First-principles data

[PET-OMat-S (machine-learned potential)] ordered Cd0.25Zn0.75Se (I-42m): C44 = 32.83 GPa, Poisson's ratio νH in the Hill approximation = 0.300, longitudinal acoustic velocity (polycrystalline average) = 4.050 km/s, polycrystalline transverse sound velocity = 2.166 km/s, Debye temperature (elastic) = 246.1 K
[MACE-MPA-0 (machine-learned potential)] Fe6PtPdIr2 (P4mm) (remark: not the ground state): C44 = 114.0 GPa, Poisson's ratio νH in the Hill approximation = 0.305, longitudinal acoustic velocity (polycrystalline average) = 4.706 km/s, polycrystalline transverse sound velocity = 2.494 km/s, Debye temperature (elastic) = 349.7 K
[PBEsol] gillespite-type SrCrSi4O10: C44 = 22.65 GPa, largest local magnetic moment (spin contribution) = 3.087 Bohr magnetons, Poisson's ratio νH in the Hill approximation = 0.330, longitudinal acoustic velocity (polycrystalline average) = 6.801 km/s, polycrystalline transverse sound velocity = 3.424 km/s, Debye temperature (elastic) = 479.6 K
[PET-OMat-S (machine-learned potential)] TiNb2Cu (P4mm): C44 = 36.87 GPa, Poisson's ratio νH in the Hill approximation = 0.364, longitudinal acoustic velocity (polycrystalline average) = 5.092 km/s, polycrystalline transverse sound velocity = 2.355 km/s, Debye temperature (elastic) = 310.3 K